DFT results

LaCo<sub>9</sub>Ga<sub>4</sub> [I4/mcm] was studied in DFT (r2SCAN), where its average Bader volume of La equals 20.6 Å^3, its average Bader volume of Co equals 12.6 Å^3 and its average Bader volume of Ga equals 13.8 Å^3.